{"compound": "MoN (molybdenum nitride)", "space_group": "P63/mmc", "system": "shear strain of +5.4% between the [1-100] and [0001] directions", "method": "DFT-PBE", "mean distance to the nearest neighbour [Å]": 2.121, "shortest distance from Mo to its first shell of neighbours [Å]": 2.095, "longest distance from Mo to its first shell of neighbours [Å]": 2.279}